Calculated properties

## Ga-Zn-O in the amorphous phase (Ga:Zn at. ratio 1:5), 78 O atoms, non-defective cell, melt-quench realization 2
r2SCAN results
remark: not checked against measurements; a learned potential made the glass
mean O 1s core-level binding-energy shift in the initial-state approximation for the 18 sites coordinated by 1 Ga and 2 Zn, referenced to the mean of all O sites: -0.29 eV
mean O 1s core-level binding-energy shift in the initial-state approximation for the 22 sites coordinated by 1 Ga and 3 Zn, referenced to the mean of all O sites: 0.32 eV
initial-state ΔBE(O 1s), avg. of the 3 atoms bonded to 3 Zn vs. avg. of all O: -0.83 eV
initial-state ΔBE(O 1s), avg. of the 30 atoms bonded to 4 Zn vs. avg. of all O: -0.02 eV

## amorphous-phase InGaZnO4, 13 O atoms (those within 4 Å of the defect) at an O vacancy (charge +2; the missing O was bonded to 3 In; nearest metals In at 2.1 Å, In at 2.2 Å, In at 2.2 Å, Zn at 3.0 Å and In at 3.2 Å)
r2SCAN results
remark: not checked against measurements; a learned potential made the glass; without the cell's charged background, about 0.2 eV higher per unit of positive charge
average initial-state O 1s BE shift vs. the same atoms in the defect-free cell: 0.06 eV